Relaxed structures from a DFT study of an extra Cl atom in amorphous W36Si14N50

They can include metastable forms, forms that only their symmetry keeps from distorting, and reference structures, such as a clean host or a free molecule. Many lattices were held, and may come from another functional. Learned potentials proposed many of the starting structures, and made any amorphous part.

A cell of the glass with one added Cl atom (1 Cl, 56 N, 16 Si and 40 W atoms), relaxed in r2SCAN:
113
Lattice="11.1894 -0.1952 -0.0939 -0.1987 10.7981 0.0193 -0.0931 0.0174 11.0922" pbc="T T T"
N 8.965 0.806 -0.07
W 8.457 2.895 0.047
N 2.848 7.754 0.015
N 5.01 1.943 0.069
W 8.708 7.613 0.539
N 6.699 4.379 0.641
W 10.437 4.899 0.578
Si 2.543 9.494 0.627
N 10.349 2.79 0.705
N 4.324 9.868 0.86
W 1.705 4.139 1.027
N 3.365 5.136 1.134
N 1.081 8.544 1.147
Si 5.926 2.919 1.237
N 9.55 9.263 1.236
Si 8.884 -0.067 1.447
Si 4.592 6.405 1.425
N 7.431 2.16 1.719
W 2.182 6.813 1.881
N 7.466 6.945 1.934
N 11.048 6.2 2.094
Cl 2.211 0.186 2.184
W 10.767 8.258 2.245
N 7.186 10.08 2.184
W 5.284 10.189 2.475
W 9.33 2.943 2.591
N 5.296 3.585 2.729
N 9.455 0.832 2.803
W 6.436 5.411 2.843
N 1.833 3.327 2.905
W 9.075 6.03 2.863
W 3.546 4.533 3.139
N 5.336 1 3.305
N 8.112 4.297 3.325
W 0.246 4.654 3.274
W 7.463 1.038 3.554
W 7.141 8.432 3.775
N 2.086 7.51 3.858
N 4.979 8.982 3.929
W 4.077 6.834 4.059
N -0.129 9.256 4.118
N 6.074 6.754 4.298
N 10.187 3.097 4.537
W 5.372 2.617 4.571
N 10.982 5.818 4.644
W 9.329 10.318 4.635
W 9.717 7.399 4.816
Si 1.414 8.786 4.786
N 7.286 10.118 4.841
W 2.222 3.264 4.921
W 8.146 3.105 5.205
N 2.643 9.906 5.206
N 1.161 1.513 5.343
Si 10.674 1.536 5.257
N 6.522 4.196 5.26
N 3.715 1.774 5.355
W 1.823 6.01 5.426
W 7.508 6.045 5.462
Si 4.296 9.379 5.484
Si 3.964 4.867 5.709
Si 2.547 0.619 5.836
W 10.152 4.747 6.143
N 4.171 7.789 6.136
W 7.041 0.801 6.227
N 1.133 7.867 6.241
N 0.927 4.239 6.264
N 9.912 9.465 6.344
W 7.995 8.762 6.382
N 5.085 10.389 6.592
N 8.556 2.006 6.911
Si 5.531 7.026 6.978
N 5.824 2.096 7.243
W 3.813 2.674 7.215
W 5.827 4.309 7.215
N 8.083 5.062 7.294
W 9.705 0.425 7.421
W 0.934 2.384 7.408
N 10.733 6.193 7.533
W 10.784 8.19 7.491
N 2.437 0.82 7.56
W 2.492 7.576 7.75
N 6.303 8.4 7.931
N 8.889 7.852 8.122
Si 5.095 9.745 8.201
W 0.751 4.96 8.286
W 3.633 5.298 8.252
W 9.465 2.967 8.521
N 2.428 3.642 8.455
W 9.183 5.768 8.7
N 3.863 8.672 8.772
W 0.952 10.536 8.908
N 1.054 8.458 9.004
Si 7.494 7.983 9.107
W 5.748 2.405 9.215
N 5.5 0.204 9.334
N 7.563 2.554 9.266
N 5.366 4.53 9.308
N 10.296 10.47 9.411
W 2.401 1.858 9.565
Si 8.522 10.526 9.67
N 7.545 6.464 9.906
Si 3.937 7.336 9.905
N 9.089 4.363 10.018
W 10.766 1.591 10.155
N 0.776 5.049 10.332
N 7.817 9.093 10.322
N 2.527 10.687 10.34
Si 6.214 5.497 10.469
W 0.921 6.998 10.484
N 10.14 6.85 10.607
Si 4.488 0.304 10.699
N 1.404 2.556 10.968
N 5.183 6.805 10.977

A cell of the glass after its guest was taken out (56 N, 16 Si and 40 W atoms), relaxed in r2SCAN:
112
Lattice="11.1894 -0.1952 -0.0939 -0.1987 10.7981 0.0193 -0.0931 0.0174 11.0922" pbc="T T T"
N 5.176 2.01 0.033
W 8.995 2.696 0.077
N 2.589 8.085 0.108
Si 2.595 9.765 0.482
W 8.881 7.487 0.632
W 10.499 5.163 0.663
N 6.433 4.616 0.853
N 4.256 10.11 0.934
W 1.592 4.012 0.987
N 3.528 4.426 1.026
Si 6.017 2.998 1.243
N 10.735 3.159 1.306
Si 3.996 6.118 1.271
N 9.641 9.181 1.267
N 1.318 10.095 1.527
Si 8.746 10.627 1.467
N 7.529 2.19 1.605
N 10.541 6.841 1.845
W 1.591 6.782 1.9
N 7.471 6.96 1.971
W 0.104 8.952 2.228
N 7.22 10.059 2.179
W 5.327 10.191 2.497
W 9.201 2.922 2.623
N 9.463 0.779 2.812
N 5.431 3.524 2.845
W 6.496 5.423 2.835
N 1.931 3.179 2.926
W 3.609 4.369 3.063
W 9.079 6.085 3.062
W 0.284 4.442 3.236
N 5.35 0.979 3.338
N 8.11 4.315 3.392
W 7.477 0.981 3.564
N 2.118 7.631 3.786
W 7.124 8.343 3.837
W 4.009 6.767 3.889
N 4.963 8.943 3.883
N -0.024 9.329 4.138
N 5.978 6.685 4.264
N 10.735 5.714 4.415
N 10.154 3.049 4.55
W 5.45 2.573 4.643
W 9.324 10.283 4.597
N 7.279 10.084 4.848
W 2.167 3.291 4.946
Si 1.459 8.795 4.865
W 1.648 5.915 4.99
W 9.92 7.517 5.043
Si 10.674 1.49 5.212
N 2.686 9.923 5.214
N 1.169 1.498 5.3
W 8.157 3.155 5.305
N 6.513 4.226 5.253
N 3.726 1.817 5.354
W 7.476 6.088 5.484
Si 4.317 9.339 5.466
Si 3.835 4.947 5.725
Si 2.576 0.649 5.808
N 4.149 7.75 6.109
W 7.013 0.815 6.2
W 10.086 4.797 6.171
N 1 7.788 6.197
N 0.851 4.248 6.291
N 9.821 9.313 6.282
W 7.869 8.668 6.379
N 5.114 10.354 6.583
N 8.509 1.931 6.959
Si 5.522 7.023 6.967
W 3.781 2.778 7.19
W 5.877 4.427 7.19
W 9.755 0.326 7.321
N 5.799 2.151 7.294
N 8.036 5.032 7.309
W 0.905 2.354 7.355
N 2.444 0.877 7.527
N 10.716 6.177 7.61
W 2.568 7.437 7.674
W 10.656 8.174 7.669
N 6.264 8.355 7.984
N 8.742 7.722 8.103
Si 5.114 9.743 8.206
W 0.688 4.876 8.309
W 3.719 5.197 8.299
W 9.517 2.897 8.485
N 2.399 3.665 8.527
N 3.832 8.684 8.729
W 9.172 5.693 8.758
W 1.078 10.479 8.794
N 1.117 8.399 8.895
N 10.249 10.02 9.034
W 5.876 2.467 9.233
Si 7.45 7.923 9.195
N 5.626 0.181 9.326
N 7.666 2.521 9.42
N 5.469 4.516 9.352
W 2.363 1.898 9.535
Si 8.565 10.372 9.636
W 10.886 1.235 9.838
Si 3.663 7.554 10.002
N 7.5 6.444 10.07
N 2.915 0.036 10.182
N 9.229 4.297 10.159
N 0.773 4.939 10.352
W 0.964 6.9 10.363
N 10.199 6.887 10.386
N 7.838 9.016 10.399
Si 6.098 5.566 10.576
Si 4.62 0.417 10.662
N 1.199 2.388 10.931
N 9.104 0.649 10.995
N 4.822 6.728 10.976

A cell of the glass with one added Cl atom (1 Cl, 56 N, 16 Si and 40 W atoms), relaxed in r2SCAN:
113
Lattice="11.1894 -0.1952 -0.0939 -0.1987 10.7981 0.0193 -0.0931 0.0174 11.0922" pbc="T T T"
N 8.926 0.85 -0.061
N 4.991 1.981 0.112
W 8.47 2.928 0.066
Si 2.613 9.344 0.453
N 6.708 4.411 0.628
W 10.539 4.926 0.578
W 8.874 7.646 0.554
N 10.357 2.831 0.751
N 4.172 9.961 0.936
W 1.697 4.086 0.984
N 3.329 5.15 1.135
N 9.547 9.342 1.165
Si 5.912 2.98 1.253
Si 8.841 -0.031 1.447
Si 4.567 6.417 1.405
N 1.476 8.724 1.583
N 7.389 2.2 1.733
W 2.086 6.743 1.902
N 7.521 6.975 1.889
Cl 0.779 0.384 2.035
N -0.081 6.434 2.215
W 10.925 8.594 2.224
N 7.146 10.086 2.174
W 5.252 10.181 2.495
W 9.232 2.972 2.589
N 5.298 3.652 2.747
N 9.33 0.874 2.836
W 6.464 5.533 2.765
W 9.191 6.123 2.845
N 1.836 3.286 2.901
W 3.522 4.536 3.132
N 5.267 1.002 3.285
N 8.109 4.417 3.333
W 0.286 4.647 3.253
W 7.388 1.045 3.566
W 7.181 8.422 3.74
N 2.087 7.429 3.894
N 4.99 8.969 3.931
W 4.091 6.83 4.053
N -0.119 9.196 4.245
N 6.101 6.752 4.331
N 10.185 3.086 4.487
W 5.359 2.63 4.574
N 10.926 5.811 4.616
W 9.302 10.302 4.63
W 9.714 7.451 4.797
Si 1.448 8.735 4.814
N 7.262 10.103 4.83
W 2.231 3.248 4.93
N 2.666 9.897 5.149
Si 10.677 1.522 5.207
W 8.141 3.099 5.215
N 1.16 1.492 5.337
N 6.52 4.168 5.307
W 1.788 5.921 5.341
N 3.715 1.759 5.365
W 7.492 6.021 5.492
Si 4.317 9.373 5.489
Si 3.974 4.857 5.707
Si 2.541 0.593 5.821
W 10.13 4.735 6.131
N 4.195 7.783 6.137
W 7.036 0.79 6.235
N 1.226 7.797 6.246
N 0.875 4.177 6.258
W 8.007 8.781 6.404
N 9.922 9.533 6.366
N 5.08 10.381 6.617
N 8.536 2.031 6.919
Si 5.548 7.025 7.006
W 3.799 2.651 7.213
W 5.816 4.245 7.244
N 5.825 2.083 7.266
N 8.083 5.046 7.321
W 9.672 0.456 7.435
W 0.908 2.333 7.391
W 10.76 8.187 7.444
N 10.725 6.181 7.468
N 2.413 0.767 7.55
W 2.56 7.573 7.698
N 6.299 8.402 7.97
N 8.906 7.878 8.145
W 3.592 5.292 8.237
Si 5.092 9.752 8.235
W 0.723 4.918 8.255
N 2.394 3.581 8.431
W 9.461 2.971 8.551
W 9.195 5.779 8.684
N 3.852 8.666 8.778
N 1.055 8.381 8.937
W 0.893 10.467 8.878
Si 7.506 7.998 9.143
W 5.739 2.412 9.242
N 7.548 2.596 9.286
N 5.353 4.552 9.305
N 5.457 0.208 9.385
N 10.27 10.484 9.43
W 2.386 1.813 9.524
Si 8.489 10.547 9.688
N 7.576 6.468 9.907
Si 3.934 7.273 9.854
N 9.152 4.392 10.045
W 10.752 1.581 10.2
N 0.775 4.888 10.285
W 0.962 6.834 10.3
N 7.804 9.116 10.349
N 2.453 10.618 10.33
Si 6.225 5.522 10.457
N 10.262 6.861 10.572
Si 4.419 0.375 10.73
N 1.413 2.478 10.958
N 5.169 6.827 10.955
N 2.686 7.667 11.031

A cell of the glass after its guest was taken out (56 N, 16 Si and 40 W atoms), relaxed in r2SCAN:
112
Lattice="11.1894 -0.1952 -0.0939 -0.1987 10.7981 0.0193 -0.0931 0.0174 11.0922" pbc="T T T"
N 8.966 0.812 -0.058
W 8.456 2.913 0.043
N 4.999 1.977 0.095
Si 2.622 9.395 0.494
N 6.688 4.406 0.63
W 10.435 4.886 0.585
W 8.797 7.613 0.567
N 10.338 2.787 0.716
N 4.216 9.963 0.935
W 1.68 4.134 0.993
N 3.335 5.152 1.122
Si 5.922 2.954 1.245
N 9.671 9.273 1.24
Si 8.934 -0.09 1.445
Si 4.571 6.42 1.417
N 7.421 2.184 1.716
N 1.476 9.014 1.704
W 2.168 6.84 1.906
N 7.478 6.943 1.894
N -0.076 6.395 2.192
W 10.931 8.265 2.221
N 7.228 10.06 2.17
W 5.318 10.176 2.486
W 9.308 2.951 2.586
N 5.28 3.612 2.73
N 9.459 0.838 2.8
W 6.439 5.462 2.798
W 9.103 6.031 2.841
N 1.834 3.304 2.893
W 3.52 4.556 3.125
N 5.331 0.989 3.298
N 8.09 4.322 3.311
W 0.268 4.647 3.268
W 7.468 1.034 3.538
W 7.166 8.425 3.74
N 2.083 7.448 3.902
N 5.001 8.978 3.935
W 4.089 6.83 4.078
N -0.139 9.216 4.132
N 6.094 6.752 4.309
N 10.182 3.095 4.508
W 5.357 2.623 4.565
N 10.961 5.817 4.634
W 9.308 10.324 4.643
W 9.698 7.415 4.769
Si 1.426 8.768 4.785
N 7.281 10.097 4.841
W 2.226 3.264 4.926
N 2.651 9.917 5.137
Si 10.67 1.536 5.236
W 8.131 3.09 5.19
N 1.156 1.502 5.331
N 6.516 4.175 5.281
N 3.711 1.768 5.357
W 1.806 5.965 5.395
W 7.489 6.032 5.487
Si 4.307 9.384 5.479
Si 3.973 4.866 5.708
Si 2.539 0.609 5.826
W 10.137 4.73 6.124
N 4.182 7.799 6.14
W 7.025 0.793 6.215
N 1.167 7.844 6.228
N 0.888 4.205 6.264
W 8.029 8.764 6.401
N 9.949 9.531 6.353
N 5.075 10.388 6.607
N 8.528 2.016 6.906
Si 5.531 7.034 7.007
N 5.82 2.099 7.248
W 3.792 2.669 7.212
W 5.815 4.267 7.229
N 8.066 5.018 7.316
W 9.657 0.441 7.429
W 0.914 2.35 7.394
W 10.778 8.197 7.442
N 10.709 6.19 7.458
N 2.415 0.782 7.555
W 2.531 7.577 7.702
N 6.3 8.407 7.967
N 8.907 7.879 8.149
W 3.587 5.302 8.24
Si 5.087 9.753 8.225
W 0.705 4.932 8.269
N 2.388 3.599 8.444
W 9.448 2.963 8.523
W 9.171 5.78 8.656
N 3.84 8.681 8.781
W 0.917 10.475 8.886
N 1.042 8.384 8.963
Si 7.504 8.002 9.142
W 5.731 2.418 9.226
N 7.543 2.579 9.272
N 5.343 4.556 9.302
N 5.466 0.211 9.368
N 10.288 10.477 9.417
W 2.359 1.843 9.55
Si 8.51 10.534 9.683
N 7.559 6.473 9.916
Si 3.885 7.31 9.881
N 9.136 4.382 10.012
W 10.746 1.594 10.16
N 0.745 4.9 10.312
W 0.906 6.846 10.34
N 7.834 9.106 10.361
N 2.479 10.664 10.358
Si 6.2 5.527 10.46
N 10.221 6.861 10.612
Si 4.445 0.368 10.723
N 1.405 2.485 11.009
N 5.142 6.837 10.956
N 2.63 7.729 11.067

A cell of the glass after its guest was taken out (56 N, 16 Si and 40 W atoms), relaxed in r2SCAN:
112
Lattice="11.1894 -0.1952 -0.0939 -0.1987 10.7981 0.0193 -0.0931 0.0174 11.0922" pbc="T T T"
N 8.976 0.794 -0.042
N 5.014 2.012 0.069
W 8.519 2.881 0.083
N 2.7 7.843 0.072
Si 2.604 9.56 0.446
W 10.651 4.9 0.613
W 8.881 7.601 0.592
N 6.685 4.435 0.663
N 10.408 2.782 0.778
N 4.224 10.031 0.923
W 1.722 3.911 1.066
N 3.29 5.101 1.073
Si 5.926 2.973 1.242
N 9.624 9.258 1.265
Si 4.487 6.355 1.423
Si 8.894 -0.111 1.46
N 1.287 9.693 1.479
N 7.394 2.171 1.72
W 1.852 6.569 1.818
N 7.535 6.944 1.925
W -0.039 8.669 2.19
N 7.186 10.057 2.191
N -0.13 6.407 2.262
W 5.285 10.184 2.493
W 9.231 2.907 2.586
N 5.282 3.619 2.744
N 9.417 0.814 2.822
W 6.454 5.479 2.788
N 1.833 3.182 2.941
W 9.156 6.044 2.924
W 3.498 4.5 3.119
N 5.298 0.995 3.301
N 8.097 4.35 3.338
W 0.23 4.551 3.312
W 7.428 1.017 3.558
N 2.037 7.5 3.76
W 7.14 8.394 3.802
N 4.96 8.968 3.917
W 4.038 6.835 4.001
N -0.133 9.204 4.104
N 6.042 6.738 4.299
N 10.162 3.058 4.518
W 5.359 2.615 4.575
N 10.878 5.784 4.613
W 9.297 10.307 4.633
W 9.703 7.457 4.827
Si 1.416 8.748 4.77
W 2.199 3.254 4.945
N 7.257 10.106 4.85
N 2.64 9.9 5.139
Si 10.658 1.504 5.24
W 8.127 3.097 5.227
N 1.146 1.489 5.333
N 6.499 4.174 5.28
W 1.754 5.945 5.266
N 3.714 1.76 5.357
W 7.478 6.029 5.462
Si 4.293 9.374 5.482
Si 3.935 4.88 5.7
Si 2.537 0.601 5.808
N 4.175 7.786 6.131
W 7.029 0.797 6.235
W 10.1 4.743 6.158
N 1.183 7.801 6.207
N 0.863 4.199 6.269
N 9.889 9.43 6.33
W 7.958 8.756 6.394
N 5.071 10.377 6.609
N 8.546 1.999 6.929
Si 5.558 7.043 6.966
W 3.8 2.674 7.204
W 5.82 4.317 7.224
N 5.832 2.118 7.255
N 8.068 5.063 7.31
W 9.685 0.408 7.421
W 0.909 2.342 7.388
N 2.418 0.789 7.53
N 10.735 6.161 7.513
W 10.774 8.144 7.47
W 2.557 7.539 7.689
N 6.312 8.391 7.972
N 8.896 7.837 8.136
Si 5.111 9.747 8.229
W 0.724 4.901 8.278
W 3.625 5.273 8.265
N 2.405 3.629 8.433
W 9.479 2.957 8.559
W 9.203 5.748 8.722
N 3.867 8.67 8.782
N 1.105 8.437 8.921
W 0.926 10.487 8.852
W 5.765 2.459 9.219
Si 7.52 7.976 9.156
N 7.573 2.607 9.297
N 5.361 4.58 9.321
N 5.566 0.21 9.357
N 10.292 10.456 9.406
W 2.405 1.836 9.48
Si 8.517 10.515 9.69
N 7.561 6.46 9.951
Si 3.827 7.379 9.953
N 9.206 4.366 10.101
W 10.771 1.553 10.172
N 2.609 10.734 10.235
N 0.881 4.941 10.321
W 0.933 6.912 10.345
N 7.856 9.082 10.372
Si 6.194 5.551 10.498
N 10.224 6.815 10.562
Si 4.523 0.393 10.686
N 1.403 2.417 10.956
N 5.094 6.837 10.993

A cell of the glass with one added Cl atom (1 Cl, 56 N, 16 Si and 40 W atoms), relaxed in r2SCAN:
113
Lattice="11.1894 -0.1952 -0.0939 -0.1987 10.7981 0.0193 -0.0931 0.0174 11.0922" pbc="T T T"
N 5.086 2.011 0.033
W 8.963 2.71 0.077
Si 2.807 9.441 0.434
W 8.762 7.469 0.626
W 10.56 5.199 0.696
N 6.379 4.616 0.838
N 4.427 9.936 0.812
W 1.586 3.989 1.041
N 3.222 5.128 1.098
Si 5.974 2.993 1.225
N 10.742 3.148 1.285
N 9.531 9.142 1.284
Cl 0.624 0.439 1.393
Si 4.454 6.398 1.396
Si 8.714 10.637 1.464
N 7.479 2.191 1.596
N 10.35 6.891 1.838
N 1.909 9.051 1.822
W 2.08 6.925 1.893
N 7.452 6.983 2.017
W 0.046 8.882 2.195
N 7.194 10.082 2.205
W 5.308 10.178 2.486
W 9.181 2.898 2.596
N 9.382 0.799 2.838
N 5.275 3.54 2.772
N 1.909 3.207 2.929
W 6.373 5.4 2.898
W 3.516 4.563 3.078
W 9.008 6.038 3.108
N 5.282 0.993 3.28
N 8.062 4.272 3.331
W 0.22 4.441 3.263
W 7.403 1.001 3.571
N 2.099 7.519 3.892
W 7.145 8.386 3.881
N 4.976 8.971 3.905
W 4.056 6.82 4.063
N -0.04 9.296 4.069
N 6.021 6.767 4.326
N 10.73 5.741 4.385
W 5.386 2.609 4.58
N 10.12 3.046 4.571
W 9.311 10.272 4.56
Si 1.447 8.798 4.827
W 2.166 3.307 4.942
N 7.274 10.125 4.863
W 1.609 5.885 5.06
W 9.928 7.538 5.069
Si 10.653 1.485 5.242
N 6.465 4.275 5.2
N 2.667 9.932 5.198
N 1.153 1.518 5.336
W 8.099 3.18 5.254
N 3.718 1.819 5.353
W 7.479 6.11 5.52
Si 4.322 9.388 5.468
Si 2.56 0.657 5.816
Si 3.839 4.95 5.756
N 4.162 7.793 6.106
W 7.032 0.848 6.205
W 10.058 4.775 6.166
N 0.922 7.831 6.163
N 0.825 4.223 6.325
N 9.84 9.378 6.263
W 7.879 8.7 6.393
N 5.11 10.387 6.585
N 8.518 1.964 6.957
Si 5.445 7.004 7.052
W 3.794 2.754 7.192
W 5.835 4.344 7.191
N 5.843 2.169 7.258
N 8.051 4.987 7.279
W 9.756 0.352 7.366
W 0.912 2.359 7.409
N 2.461 0.855 7.545
W 2.558 7.488 7.543
N 10.714 6.191 7.566
W 10.623 8.213 7.638
N 6.249 8.364 7.989
N 8.735 7.71 8.085
Si 5.085 9.749 8.197
W 3.588 5.326 8.299
W 0.708 4.923 8.353
W 9.505 2.917 8.493
N 2.382 3.622 8.464
N 3.796 8.687 8.692
W 9.205 5.67 8.752
N 1.115 8.401 8.82
W 1.068 10.493 8.83
N 10.244 10.015 9.077
W 5.849 2.481 9.212
Si 7.442 7.902 9.174
N 5.581 0.21 9.298
N 5.425 4.546 9.318
N 7.644 2.564 9.421
W 2.477 1.866 9.534
Si 8.536 10.378 9.637
Si 3.859 7.337 9.814
W 10.947 1.177 9.947
N 7.555 6.4 10.017
N 9.278 4.312 10.191
W 0.899 6.928 10.233
N 2.645 10.712 10.311
N 0.798 4.956 10.411
N 10.189 6.923 10.382
N 7.821 8.993 10.381
Si 6.133 5.556 10.532
Si 4.603 0.388 10.658
N 1.356 2.47 10.902
N 9.018 0.664 10.979
N 5.073 6.889 10.966
N 2.576 7.782 10.976

A cell of the glass after its guest was taken out (56 N, 16 Si and 40 W atoms), relaxed in r2SCAN:
112
Lattice="11.1894 -0.1952 -0.0939 -0.1987 10.7981 0.0193 -0.0931 0.0174 11.0922" pbc="T T T"
N 5.077 2.008 0.053
W 8.955 2.714 0.058
Si 2.707 9.463 0.459
W 8.796 7.485 0.619
W 10.533 5.126 0.654
N 6.387 4.608 0.838
N 4.318 9.973 0.887
W 1.58 3.959 1.038
N 3.216 5.135 1.093
Si 5.976 2.988 1.235
N 9.713 9.211 1.192
N 10.744 3.12 1.28
Si 4.457 6.403 1.396
Si 8.774 10.637 1.458
N 7.488 2.182 1.6
N 1.614 9.204 1.722
N 10.337 6.751 1.832
W 2.095 6.931 1.877
N 7.472 6.965 1.999
N 7.257 10.052 2.179
W -0.096 8.696 2.344
W 5.349 10.18 2.48
W 9.191 2.908 2.584
N 9.477 0.796 2.803
N 5.277 3.541 2.778
N 1.93 3.189 2.929
W 6.374 5.406 2.891
W 3.516 4.577 3.071
W 8.996 6.008 3.122
W 0.243 4.434 3.249
N 5.337 0.985 3.293
N 8.052 4.26 3.349
W 7.468 0.993 3.537
W 7.151 8.389 3.848
N 2.065 7.563 3.852
N 4.994 8.984 3.909
W 4.047 6.843 4.052
N -0.048 9.372 4.166
N 6.014 6.767 4.326
N 10.747 5.738 4.387
W 5.408 2.599 4.584
N 10.143 3.067 4.554
W 9.319 10.317 4.595
Si 1.45 8.824 4.849
W 2.191 3.317 4.938
N 7.283 10.119 4.854
W 1.618 5.888 5.036
W 9.93 7.54 5.014
Si 10.678 1.516 5.23
W 8.108 3.171 5.239
N 6.48 4.265 5.222
N 2.686 9.944 5.194
N 1.176 1.528 5.32
N 3.735 1.827 5.358
W 7.464 6.121 5.531
Si 4.333 9.392 5.473
Si 2.575 0.665 5.816
Si 3.848 4.966 5.759
N 4.159 7.801 6.108
W 7.02 0.842 6.194
W 10.068 4.785 6.152
N 0.951 7.829 6.168
N 0.842 4.239 6.315
N 9.763 9.331 6.296
W 7.833 8.703 6.387
N 5.117 10.384 6.601
N 8.508 1.947 6.945
Si 5.428 6.999 7.068
W 3.802 2.767 7.201
W 5.839 4.345 7.201
W 9.767 0.35 7.322
N 5.842 2.163 7.28
N 8.053 4.997 7.289
W 0.932 2.362 7.384
N 2.47 0.859 7.543
N 10.738 6.177 7.54
W 2.56 7.498 7.561
W 10.643 8.164 7.634
N 6.245 8.364 8.003
N 8.737 7.724 8.076
Si 5.078 9.753 8.218
W 3.586 5.337 8.303
W 0.705 4.905 8.351
W 9.486 2.915 8.463
N 2.39 3.615 8.498
W 9.217 5.692 8.742
N 3.789 8.695 8.704
N 1.111 8.394 8.839
W 1.065 10.479 8.808
N 10.256 10.064 9.055
W 5.839 2.472 9.234
Si 7.456 7.917 9.18
N 5.55 0.203 9.335
N 5.444 4.547 9.325
N 7.638 2.533 9.421
W 2.405 1.863 9.558
Si 8.567 10.385 9.629
W 10.89 1.258 9.837
Si 3.849 7.352 9.834
N 7.574 6.427 10.048
N 9.246 4.306 10.152
W 0.912 6.895 10.251
N 2.609 10.712 10.309
N 0.775 4.913 10.405
N 10.21 6.916 10.386
N 7.852 9.011 10.387
Si 6.145 5.563 10.54
Si 4.555 0.389 10.686
N 9.1 0.667 10.986
N 1.268 2.362 10.981
N 5.077 6.896 10.971
N 2.571 7.801 11.005

A cell of the glass with one added Cl atom (1 Cl, 56 N, 16 Si and 40 W atoms), relaxed in r2SCAN:
113
Lattice="10.8911 -0.09 -0.0372 -0.0895 11.0864 0.0678 -0.0329 0.0696 11.2169" pbc="T T T"
Si 3.898 3.751 0.201
W 0.959 4.426 0.398
N 1.324 1.035 0.46
W 8.291 6.235 0.504
Si 5.684 0.231 0.614
W 5.96 8.068 0.819
N 10.606 5.771 0.876
N 4.024 0.117 1.019
W 0.01 2.255 1.043
N 4.541 6.474 0.95
N 8.809 2.79 1.231
N 6.493 9.942 1.192
N 2.58 4.302 1.324
W 0.272 7.94 1.348
N 5.159 3.826 1.392
N 6.338 1.461 1.561
W 8.473 9.612 1.63
Si 9.532 4.449 1.667
W 6.136 5.576 1.777
N 9.172 7.683 1.779
N 1.949 7.547 1.915
N 0.039 9.957 2.021
Si 7.853 1.758 2.267
N 8.674 0.315 2.581
W 3.799 7.524 2.613
N 3.374 2.185 2.781
W 5.268 2.607 2.84
N 5.905 7.392 2.751
W 3.804 0.154 2.946
N 0.452 1.76 2.898
W 1.787 3.166 3.026
W 7.838 7.163 3.209
N 3.763 9.245 3.321
Si 0.39 11.08 3.33
N 7.299 2.643 3.608
Si 10.274 5.035 3.737
N 7.902 8.993 3.794
N 6.782 5.369 3.901
N 2.018 10.967 3.89
N 1.119 4.858 4.023
N 3.806 6.159 3.973
N 9.761 6.665 4.128
N 10.184 10.422 4.521
W 8.1 10.728 4.531
Si 5.63 0.037 4.646
N 4.862 3.676 4.55
Si 7.644 3.921 4.685
Si 5.176 5.352 4.665
N 0.88 8.35 4.864
W 9.682 8.462 4.883
N 9.222 4.45 4.956
W 2.161 6.732 5.07
W 2.528 9.46 5.171
N 2.388 2.637 5.269
Cl 10.363 2.048 5.415
Si 4.103 2.745 5.753
N 3.734 7.947 5.776
N 5.267 1.351 5.913
N 6.001 9.755 5.99
W 1.226 4.196 6.148
W 10.054 5.889 6.245
N 7.951 0.622 6.284
N 7.154 3.51 6.342
N 5.401 5.884 6.304
N 1.069 10.494 6.534
W 9.863 10.847 6.48
N 2.677 5.49 6.591
Si 6.765 1.853 6.784
W 5.581 7.923 6.807
Si 8.189 7.628 6.933
W 0.569 8.46 6.922
W 1.454 1.643 6.951
W 4.393 10.754 7.088
N 4.228 3.424 7.344
W 7.04 5.241 7.344
W 7.434 9.958 7.456
N 10.487 4.416 7.59
W 3.126 8.025 7.694
N 3.145 1.059 7.766
W 4.214 5.357 7.94
N 10.622 1.088 7.963
W 1.373 5.675 8.195
N 10.752 7.008 8.181
W 2.167 10.277 8.251
W 0.174 3.029 8.676
W 2.862 3.065 8.685
W 9.14 5.776 8.788
N 8.12 0.278 9.011
Si 6.693 1.326 9.09
W 9.965 8.735 9.195
W 5.096 9.38 9.195
Si 9.85 0.388 9.345
N 2.673 6.843 9.282
W 7.076 7.569 9.352
W 6.559 4.812 9.706
N 1.492 4.294 9.79
N 6.968 2.727 10.031
N 4.503 4.718 10.001
N 5.79 0.175 10.094
N 8.939 7.285 10.068
N 9.876 2.021 10.217
W 4.532 6.804 10.157
N 2.245 10.701 10.177
W 2.39 8.664 10.326
N 8.607 4.638 10.372
N 3.504 2.367 10.535
W 7.446 9.964 10.485
N 0.462 8.258 10.65
Si 8.495 2.949 10.705
N 4.236 8.793 10.996
Si 2.885 0.908 11.134
N 9.327 9.879 11.095
W 0.436 10.346 11.237
